Computed values

LiAu6In (P-6m2, No. 187) was studied in r²SCAN, where its Im ε_inter at ħω = 0.5 eV equals 74, its Im ε_inter at ħω = 0.75 eV equals 60, its Im ε_inter at ħω = 1 eV equals 55, its Im ε_inter at ħω = 1.25 eV equals 25, its Im ε_inter at ħω = 1.5 eV equals 16 and its Im ε_inter at ħω = 2 eV equals 7.1.